Simulation summary

SiH2I2* → SiH2I* + I* over Ni/Si-terminated NiSi(111) carrying 1.9 dmap/nm², 1.54 nm² cell, dmap: 1-dimethylamino-2-propoxide by harmonic transition-state theory on rev-vdW-DF2 (remark: this method missed its lab check on clean surfaces' barriers; the layer has a lower arrangement that the search missed) -> decadic logarithm of the forward rate coefficient in s⁻¹ at 200 °C 10.2, decadic logarithm of the forward rate coefficient in s⁻¹ at 300 °C 10.6, decadic logarithm of the forward rate coefficient in s⁻¹ at 400 °C 10.8, log10 of the site-normalized backward rate constant in s⁻¹ at unit coverages, 300 °C -2.0, common logarithm of the reaction probability per surface collision from the gas phase at 300 °C, layer blocking not included 0.0
bond scission in SiBr2I2* yielding SiBrI2* + Br* on Si-terminated HfSi(210) (axes chosen so that b < c < a) by harmonic transition-state theory on rev-vdW-DF2 (remark: this method missed its lab check on barriers; an adsorbate has partly split; it probably has a faster way to split) -> decadic logarithm of the forward rate coefficient in s⁻¹ at 200 °C 10.5, decadic logarithm of the forward rate coefficient in s⁻¹ at 300 °C 10.8, decadic logarithm of the forward rate coefficient in s⁻¹ at 400 °C 11.0
Cu(acac)2* → Cu(CH3C(O)CHC(CH2)O)(acac)* + H* on θ-CuAl2(001)-Al/C2H5 (5.5 C2H5 per nm²), 1.83 nm² cell, acac: acetylacetonate by harmonic transition-state theory on rev-vdW-DF2 (remark: this method missed its lab check on clean surfaces' barriers; the surface itself rearranges; the layer rearranges into a higher form than its reference, and a lower one may exist; an adsorbed state may be short-lived; it may split as it lands; may be too fast, as any rise to the separated fragments isn't counted) -> decadic logarithm of the forward rate coefficient in s⁻¹ at 200 °C 1.9, decadic logarithm of the forward rate coefficient in s⁻¹ at 300 °C 3.9, decadic logarithm of the forward rate coefficient in s⁻¹ at 400 °C 5.3
the reaction Co(tmeda)Cl2* → CoCl2* + tmeda* on Co/Si-terminated CoSi(100) precovered with 5.1 CH3 per nm², 1.56 nm² cell, tmeda: tetramethylethylenediamine by harmonic transition-state theory on rev-vdW-DF2 (remark: this method missed its lab check on clean surfaces' barriers; no saddle was found on the path; may be too fast, as any rise to the separated fragments isn't counted) -> decadic logarithm of the forward rate coefficient in s⁻¹ at 200 °C 11.1, decadic logarithm of the forward rate coefficient in s⁻¹ at 300 °C 11.7, decadic logarithm of the forward rate coefficient in s⁻¹ at 400 °C 12.2, common logarithm of the reaction probability per surface collision from the gas phase at 300 °C, layer blocking not included 0.0
the reaction TiCpCl3* → TiCl3* + (Cp)* on Si/Ti-terminated Ti5Si3(0001) by harmonic transition-state theory on r2SCAN+rVV10//rev-vdW-DF2 (remark: the same calculation in rev-vdW-DF2 missed its lab check on barriers; run without spin, with rev-vdW-DF2's change with spin added; the program warned about an electronic state; it probably has a faster way to split; the saddle is mainly another motion than the bond's breaking) -> decadic logarithm of the forward rate coefficient in s⁻¹ at 200 °C -0.9, decadic logarithm of the forward rate coefficient in s⁻¹ at 300 °C 1.6, decadic logarithm of the forward rate coefficient in s⁻¹ at 400 °C 3.4, log10 of the site-normalized backward rate constant in s⁻¹ at unit coverages, 300 °C -15.2, log10 of the reaction probability per incident gas molecule at 300 °C 0.0
reaction cyclo[C(CH3)(CHC(CH3)(O))OSi]* → SiOC(CH3)(CHC(CH3)(O))* on Rh(100) by harmonic transition-state theory on RPBE//rev-vdW-DF2 (remark: further bonds break past the saddle) -> decadic logarithm of the forward rate coefficient in s⁻¹ at 200 °C -1.0, decadic logarithm of the forward rate coefficient in s⁻¹ at 300 °C 1.5, decadic logarithm of the forward rate coefficient in s⁻¹ at 400 °C 3.2, decadic logarithm of the backward rate coefficient in s⁻¹ at 300 °C 3.9
the reaction Ir(C2H4)2(Cp)* → Ir(C2H4)2* + (Cp)* on Ir(111) precovered with 5.6 NH per nm², 1.61 nm² cell by harmonic transition-state theory on r2SCAN+rVV10//rev-vdW-DF2 (remark: the same calculation in rev-vdW-DF2 missed its lab check on clean surfaces' barriers; the layer rearranges into a lower form than its reference; counts from the reactant's rearranged layer; the search may have missed a lower arrangement of the layer; a lower path, on which other bonds change too, may exist; the saddle is mainly another motion than the bond's breaking; may be too fast, as any rise to the separated fragments isn't counted) -> decadic logarithm of the forward rate coefficient in s⁻¹ at 200 °C -6.7, decadic logarithm of the forward rate coefficient in s⁻¹ at 300 °C -3.4, decadic logarithm of the forward rate coefficient in s⁻¹ at 400 °C -1.1
the reaction MoF5* + H* → MoF4* + HF* on Si-terminated Mo3Si(110) precovered with 14.8 H per nm², 1.35 nm² cell by harmonic transition-state theory on rev-vdW-DF2 (remark: this method missed its lab check on clean surfaces' barriers; the layer rearranges into a higher form than its reference, and a lower one may exist; it may split as it lands; only an estimate, as no saddle converged; may be too fast, as any rise to the separated fragments isn't counted) -> log10 of the forward rate constant in s⁻¹ at 200 °C, per site at unit coverages -6.4, log10 of the forward rate constant in s⁻¹ at 300 °C, per site at unit coverages -2.7, log10 of the forward rate constant in s⁻¹ at 400 °C, per site at unit coverages -0.2
hexagonal MoSi2(10-11) surface reaction MoBr4(ad) + H(ad) → MoBr3(ad) + HBr(ad) (Si termination) by harmonic transition-state theory on RPBE//rev-vdW-DF2 (remark: the surface itself rearranges; only an estimate, as no saddle converged; further bonds break past the saddle) -> log10 of the forward rate constant in s⁻¹ at 200 °C, per site at unit coverages -0.8, log10 of the forward rate constant in s⁻¹ at 300 °C, per site at unit coverages 1.9, log10 of the forward rate constant in s⁻¹ at 400 °C, per site at unit coverages 3.8, log10 of the site-normalized backward rate constant in s⁻¹ at unit coverages, 300 °C 6.8
the reaction CHCCHCHCHC* → CCHCHCHCC* + H* on Al/Ru-terminated RuAl(110) by harmonic transition-state theory on optB88-vdW//rev-vdW-DF2 (remark: the same calculation in rev-vdW-DF2 missed its lab check on barriers) -> decadic logarithm of the forward rate coefficient in s⁻¹ at 200 °C 4.7, decadic logarithm of the forward rate coefficient in s⁻¹ at 300 °C 6.3, decadic logarithm of the forward rate coefficient in s⁻¹ at 400 °C 7.4, log10 of the site-normalized backward rate constant in s⁻¹ at unit coverages, 300 °C 7.0
reaction Ti(N(CH3)2)3(Cp)* → Ti(N(CH3)2)2(Cp)* + N(CH3)2* on Si-terminated C54-TiSi2(111) precovered with 8.8 Cl per nm², 1.82 nm² surface supercell by harmonic transition-state theory on r2SCAN+rVV10//rev-vdW-DF2 (remark: the same calculation in rev-vdW-DF2 missed its lab check on clean surfaces' barriers; the surface itself rearranges; the layer rearranges into a lower form than its reference; an adsorbed state may be short-lived; counts from the reactant's rearranged layer; the top may be too high, as its layer is in a higher form than the reactant's; may include a further rebuilding of the surface; may be too fast, as any rise to the separated fragments isn't counted) -> decadic logarithm of the forward rate coefficient in s⁻¹ at 200 °C 0.7, decadic logarithm of the forward rate coefficient in s⁻¹ at 300 °C 2.4, decadic logarithm of the forward rate coefficient in s⁻¹ at 400 °C 3.6
reaction MoH2Cp2* + H* → MoH2(Cp)* + CpH* on Mo(110) by harmonic transition-state theory on rev-vdW-DF2 (remark: this method missed its lab check on barriers; an adsorbate's ring lies on the surface, and has nearly left its metal; the saddle is only one stage's, and another may be higher; the barrier may be far too high, as the path may not begin at the reactant's lowest pose; DFT didn't follow the whole path) -> log10 of the forward rate constant in s⁻¹ at 200 °C, per site at unit coverages 0.2, log10 of the forward rate constant in s⁻¹ at 300 °C, per site at unit coverages 2.5, log10 of the forward rate constant in s⁻¹ at 400 °C, per site at unit coverages 4.1
reaction Mo((CH3)3CN)2* → Mo((CH3)3CN)* + (CH3)3CN* on Mo/N-terminated β-Mo2N(001) by harmonic transition-state theory on rev-vdW-DF2 (remark: this method missed its lab check on barriers; the program warned about an electronic state) -> decadic logarithm of the forward rate coefficient in s⁻¹ at 200 °C -5.6, decadic logarithm of the forward rate coefficient in s⁻¹ at 300 °C -2.3, decadic logarithm of the forward rate coefficient in s⁻¹ at 400 °C 0.0, log10 of the site-normalized backward rate constant in s⁻¹ at unit coverages, 300 °C 7.6
reaction Al(CH3)ClI* → AlClI* + CH3* on Al-terminated D0₂₃-ZrAl3(110) by harmonic transition-state theory on optB88-vdW//rev-vdW-DF2 (remark: the same calculation in rev-vdW-DF2 missed its lab check on barriers) -> decadic logarithm of the forward rate coefficient in s⁻¹ at 200 °C 9.4, decadic logarithm of the forward rate coefficient in s⁻¹ at 300 °C 9.9, decadic logarithm of the forward rate coefficient in s⁻¹ at 400 °C 10.2, log10 of the site-normalized backward rate constant in s⁻¹ at unit coverages, 300 °C 11.3, log10 of the reaction probability per incident gas molecule at 300 °C 0.0
reaction Ru(cymene)(chd)* → Ru(cyclo[CH2CHCHCHCHCH])(cymene)* + H* on Ru(10-15), chd: 1,3-cyclohexadiene, cymene: p-cymene by harmonic transition-state theory on optB88-vdW//rev-vdW-DF2 (remark: the same calculation in rev-vdW-DF2 missed its lab check on barriers; an adsorbate's ring lies on the surface, and has nearly left its metal) -> decadic logarithm of the forward rate coefficient in s⁻¹ at 200 °C 12.3, decadic logarithm of the forward rate coefficient in s⁻¹ at 300 °C 12.4, decadic logarithm of the forward rate coefficient in s⁻¹ at 400 °C 12.4, log10 of the site-normalized backward rate constant in s⁻¹ at unit coverages, 300 °C 6.7
H atom transfer from adsorbed CH2CC to the Al-terminated NiAl(100) surface, leaving CHCC* by harmonic transition-state theory on r2SCAN+rVV10//rev-vdW-DF2 (remark: the same calculation in rev-vdW-DF2 missed its lab check on barriers) -> decadic logarithm of the forward rate coefficient in s⁻¹ at 200 °C -1.5, decadic logarithm of the forward rate coefficient in s⁻¹ at 300 °C 1.2, decadic logarithm of the forward rate coefficient in s⁻¹ at 400 °C 3.1, log10 of the site-normalized backward rate constant in s⁻¹ at unit coverages, 300 °C -1.1